## the gas-phase reaction ZrF → Zr + F
a collision-limit estimate on r2SCAN-D4//PBE0-D3(BJ) results
remark: not checked against measurements; a ground state's spin is unsure; spin-orbit coupling is treated only roughly
maximum possible log10 k∞ at 200 °C, k∞ in s⁻¹: -53.9
maximum possible log10 k∞ at 300 °C, k∞ in s⁻¹: -41.8
maximum possible log10 k∞ at 400 °C, k∞ in s⁻¹: -33.3

## electron-impact dissociative attachment of AlH₂(OH₂) gas forming AlH(OH₂) and H⁻
CCSD(T)//ωB97X-D3(BJ) results
remark: not checked against measurements; a structure keeps a stray imaginary mode
thermodynamic energy threshold E_thr at 0 K: 1.56 eV